Li4RhZrO6 [C2]
functional: DFT-r2SCAN
effective density of valence states at 300 K: 2.1e+20 per cm³
distance to the next valence band of its spin: 0.13 eV
distance to the valence top of the other spin: 0.21 eV

Cl$_{6}$Cs$_{2}$K$_{3}$Tl [C2/m]
functional: r2SCAN shifted to the HSE06 gap+SOC
refractive index at 589 nm (at 47° from c): 1.68
refractive index at 589 nm (along b): 1.68
refractive index at 589 nm (at 32° from a): 1.69

As$_{4}$Sn$_{2}$Sr$_{3}$ [C2/c]
functional: r2SCAN+rVV10
mean Bader charge (Sr): 1.46 e
mean Bader charge (Sn): 0.54 e
mean Bader charge (As): -1.36 e

NiSc$_{2}$Si$_{2}$ [C2/m]
functional: DFT-r2SCAN
elastic constant (C11): 213 GPa
elastic constant (C12): 83.2 GPa
elastic constant (C13): 76.1 GPa
elastic constant (C22): 229 GPa
elastic constant (C23): 70.7 GPa
elastic constant (C33): 221 GPa

shandite-type Ni$_{3}$Pb$_{2}$Se$_{2}$ [R$\bar{3}$m]
functional: DFT-r2SCAN
remark: metallic, and in good metals electrons carry most of the heat
bulk over shear modulus: 2.68
longitudinal sound speed: 3.24 km/s
transverse sound speed: 1.62 km/s
mean sound speed: 1.82 km/s
Debye temperature: 203 K
minimum lattice thermal conductivity: 0.51 W/(m K)

CsF$_{6}$NaSi [P312]
functional: DFT-r2SCAN
mean Bader charge (Cs): 0.96 e
mean Bader charge (Na): 0.91 e
mean Bader charge (Si): 3.41 e
mean Bader charge (F): -0.88 e

GeIrV [F$\bar{4}$3m]
functional: DFT-r2SCAN
distance to the next valence band: 0.00 eV

Al$_{2}$O$_{6}$SrTi [C2/c]
functional: DFT-r2SCAN
mean Bader charge (Sr): 1.65 e
mean Bader charge (Al): 2.58 e
mean Bader charge (Ti): 2.24 e
mean Bader charge (O): -1.51 e

CCo$_{2}$Zn [R$\bar{3}$m]
functional: DFT-r2SCAN
reflectance (450 nm): 45 %
reflectance (550 nm): 47 %
reflectance (633 nm): 50 %
reflectance (650 nm): 49 %

Sr4RhPd [C2/c]
functional: DFT-r2SCAN
remark: metallic, and in good metals electrons carry most of the heat
bulk over shear modulus: 2.43
longitudinal sound speed: 3.03 km/s
transverse sound speed: 1.56 km/s
mean sound speed: 1.75 km/s
Debye temperature: 162 K
minimum lattice thermal conductivity: 0.33 W/(m K)

As$_{3}$FeNi$_{12}$ [P4/mmm]
functional: DFT-r2SCAN
nearest neighbours (Fe–Ni): 2.48 Å
nearest neighbours (Ni–Ni): 2.48 Å
nearest neighbours (Ni–As): 2.51 Å

In$_{3}$Sc$_{2}$Zn [Fmmm]
functional: DFT-r2SCAN
absorption of a small sphere in water (400 to 700 nm): 13 μm²/μm³
absorption of a small sphere in water (700 to 1350 nm): 5.0 μm²/μm³

AgV2O6 [P-1]
functional: DFT-r2SCAN
energy above hull: 17 meV/atom
cohesive energy: 5.24 eV/atom
density: 4.87 g/cm³

B$_{2}$Ni$_{5}$Zn [Immm]
functional: DFT-r2SCAN
interband ε2 (0.5 eV): 85
interband ε2 (0.75 eV): 72
interband ε2 (1 eV): 45
interband ε2 (1.25 eV): 32
interband ε2 (1.5 eV): 25
interband ε2 (2 eV): 17

LiCaI3 [P21/m]
functional: r2SCAN+rVV10 shifted to the HSE06 gap
onset of direct absorption at 1 per μm: 5.35 eV
computed onset above band gap: 0.58 eV
onset of direct absorption at 10 per μm: 5.60 eV
direct absorption at 589 nm: 0.00 per μm
efficiency of an ideal solar cell 0.5 μm thick by direct absorption: 0.0 %

NdNiSn [Pnma]
functional: DFT-r2SCAN
mean Bader charge (Nd): 1.42 e
mean Bader charge (Ni): -0.75 e
mean Bader charge (Sn): -0.67 e